First-principles data

Calculations on the etch step (*Si)2(*SiH)Si(NH2) + HCl(g) → (*Si)2(*SiH)SiCl + NH3(g) (HCl replacing NH2) on Si(100)-(2×1), with one NH2 and one H on each dimer, and every NH2 on the same side of the row (1.18 nm² cell) with r2SCAN+rVV10 yield an equilibrium length of the product's new Si-Cl bond of 2.11 angstrom.